PET-OMat-S (machine-learned potential) run on CoWP2 (P63/mmc) finished: volume = 13.2 Å³ per atom
vdW-DF-cx run on CrV3P4 (Pm) finished: density of states within about 0.2 eV of the Fermi level = 0.536 states/eV per atom
PBEsol run on orthorhombic Mg4Cd4Se7Te (Pmm2) finished: calculated smallest direct gap = 1.142 eV
HSE06 run on rhombohedral YKS2 (R-3m), keeping the KLaS2 lattice finished: calculated smallest direct gap = 4.023 eV, hole mass (harmonic mean over directions) = 1.821 m_e
BEEF-vdW run on tetragonal MnLaGe (P4/nmm), [001] axis strained uniaxially by +1% finished: net magnetic moment = 0.63 μB per atom
PBEsol run on cubic AlK3F6 (Fm-3m), -1% biaxial strain parallel to (001) finished: energy relative to the unstrained cell = 1.442 meV/atom, mean in-plane stress, positive in tension = -1.164 GPa
PBEsol+DMFT run on Ba2CoAu (R3m) finished: largest lasting moment of a d shell in the paramagnet = 1.022 μB, largest instantaneous moment of a d shell = 1.573 μB, mass enhancement of the quasiparticles = 2.430
PBEsol+DMFT run on anti-CdI2-type Ti2O (P-3m1), +0.5% uniaxial strain along [0001] finished: largest lasting moment of a d shell in the paramagnet = 0.079 μB, largest instantaneous moment of a d shell = 1.576 μB, mass enhancement of the quasiparticles = 1.223
HSE06 run on Na3TeF (Pm-3m), +1.5% biaxial strain in the (001) plane, other dimensions held finished: mean electron effective mass = 0.25 electron masses
r2SCAN run on cubic TlZnAgPd (F-43m) finished: density = 11.52 g/cm³, mean distance to the nearest neighbour = 2.830 Å, lattice constant a = 6.535 Å, mean distance from the Tl site to its 8 nearest neighbours = 2.830 Å
HSE06 run on monoclinic AlV5 (C2/m) finished: elastic Debye temperature = 430.9 K
r2SCAN run on In5GaAlN7 (R3m), -1.5% uniaxial strain along [0001] (remark: doubtful) finished: hole mass (harmonic mean over directions) = 0.677 m_e